Simulation summary

## ordered AlSb0.75P0.25 (P-43m), germanium atom occupying an antimony lattice site, 1-in-12 replacement
HSE06 hybrid DFT results
theoretical widest gap near the Fermi level: 0.942 eV
theoretical gap between filled and empty levels: 0.000 eV
net spin moment of the cell: 1 μB
largest spin moment on one atom: 0.154 μB

## PbSnSTe (R3m), neutral tellurium-site vacancy, calculated in a cell of 28 atoms
PBE+rVV10L results
remark: doubtful
net spin moment of the cell: 0.009 μB

## ordered Sc0.5Al0.5N (R-3m), neutral aluminum-site vacancy, 28 atoms per supercell, pure elements as reference
MACE-MPA-0 (machine-learned potential) results
defect formation energy: 6.1 eV

## HfGeO4 (I41/a)
DFT (PBE) results
remark: doubtful: it includes the strain energy of another functional's geometry
energy of formation: -2.6 eV per atom